Calculated properties

tetradymite-type Sb2Te2Se (space group No. 166), temperature: 300 by Boltzmann equation in the hybrid HSE06+D3 → mean width of the phonons, as a share of their frequency, at 300 K by the Boltzmann equation in HSE06 2.51 %, share of the lattice thermal conductivity that is tunnelling between modes at 300 K by the Boltzmann equation in HSE06 5.96 %
Sn5Te6 (space group C2/m), temperature: 300 by Boltzmann equation in the hybrid HSE06 → mean width of the phonons, as a share of their frequency, at 300 K by the Boltzmann equation in HSE06 4.67 %
CoMgO2 (space group No. 11) by Boltzmann equation in the hybrid HSE06 → mean width of the phonons, as a share of their frequency, at 300 K by the Boltzmann equation in HSE06 1.56 %
Cu3GdBa2O6 (space group No. 123), temperature: 300 by Boltzmann equation in the hybrid HSE06 → mean width of the phonons, as a share of their frequency, at 300 K by the Boltzmann equation in HSE06 3.57 %
scheelite-type potassium tetraoxotechnetate(VII) (space group No. 88) by Boltzmann equation in the hybrid HSE06 → mean width of the phonons, as a share of their frequency, at 300 K by the Boltzmann equation in HSE06 13.03 %